We ran r²SCAN on fluoroperovskite CsCaF3 and found that its density is 4.15 g/cm³, its energy relative to competing phases is -22 meV per atom and its crystal binding energy relative to isolated atoms is 4.82 eV per atom.
When BaCuGaH6 (space group P3m1) is calculated with r²SCAN, the mean atomic volume is 13 A^3/atom.
We ran r²SCAN+U on Li6CuFe2O10 (space group C2/m, monoclinic) and found that its density is 3.78 g/cm³ and its energy relative to competing phases is 85 meV per atom.
When Y4Co5 (space group C2/m) is calculated with GGA-PBE, the maximum local magnetic moment is 1.48 μB, the μ_0M_s is 0.00 T, the absolute value of the spin polarization at E_F is 0.0 % and the FM stabilisation energy against the most favourable competing order is -3 meV per magnetic atom.
When PrPd3O4 (space group Pm-3n, cubic) is calculated with GGA-PBE, the density is 8.30 g/cm³, the energy relative to competing phases is 42 meV per atom and the density of states at the Fermi energy is 0.43 per eV per atom.
When FeMoO(PO4) (space group P4_122, tetragonal) is calculated with a study of an altermagnet's splitting in HSE06 (with r²SCAN+U's k-mesh correction) (remark: from a coarse k-mesh), the average altermagnetic spin splitting (HSE06) is 0.150 eV.
We ran r²SCAN on Fe2CuGe (space group F-43m, cubic) and found that its formation enthalpy is 0.1 eV per atom.
We ran r²SCAN+U+rVV10 on NaVWCl6 (space group P312, trigonal) and found that its formation enthalpy is -1.5 eV per atom.
When BaZn2BiSb (space group Pnma, orthorhombic) is calculated with HSE, the calculated band gap E_g is 0.2 eV.
When SrLaV2O6 (space group Fm-3m, cubic) is calculated with r²SCAN, the maximum local magnetic moment is 1.06 μB, the μ_0M_s is 0.00 T, the absolute value of the spin polarization at E_F is 0.0 % and the FM stabilisation energy against the most favourable competing order is -54 meV per magnetic atom.
We ran HSE on NaHF2 (space group R-3m) and found that its formation enthalpy is -2.3 eV per atom. In the lab, it shows a formation enthalpy of -915.1 kJ/mol, or -2.371 eV/atom (298 K).
When Sr2TeBr2 (space group P-3m1) is calculated with r²SCAN, the mean atomic volume is 37 A^3/atom.